DFT results

HSE predicts that the (100) surface of Au4GaSnSb2 (I4/mmm) (5.6 Å film) has a theoretical band gap Eg of 0.00 eV.
GGA-PBEsol gives a neutral Rb-on-Sr antisite defect (Rb_Sr) in CaSrRb₂As₂ (P4̄m2) (supercell of 24 atoms) a net spin magnetic moment per cell of 1 μB and a maximum site-projected spin moment of 0.073 μB.
PET-MAD-S 1.6 (machine-learned potential) predicts that C-site F (F_C) (6-fold site) in rhombohedral Al₄C₃ (substitution level 1/21) has a substitution energy of -1.90 eV.
r²SCAN predicts that the (101̄0) face of SnPb₂S₂Te (P3̄m1) (11.1-Å-thick slab) (remark: doubtful: the cell's symmetry or starting geometry may have kept it from a lower structure) has an electron affinity χ of 3.89 eV.
MACE-MPA-0 (machine-learned potential) gives SnBe₄Li₈Ge₃ (P4̄3m) an incompressibility of 58 GPa.
TPSS gives MoGe₅N₈ (Pm) (middle pair) (remark: doubtful: it includes the strain energy of another functional's geometry) a pair interaction energy (negative = attractive) of -0.577 eV.
GGA-PBEsol predicts that the (110) surface of VFe2Pt2 (C2/m) (9.5 Å film) (remark: doubtful) has an E_surf of 2.87 J m-2.
GGA-PBEsol predicts that Zr-site Nb (Nb_Zr) (13-fold site) in ZnZr₆N (P1̄) (substitution level 1/18) has a substitution energy of 0.52 eV.